ScI3 (R-3), substitutional Hf on the Sc site (HfSc), in the growth limit that most favours this defect / r²SCAN+rVV10 with HSE06 band edges (remark: further charges may be stable) / midgap formation energy: -0.30 eV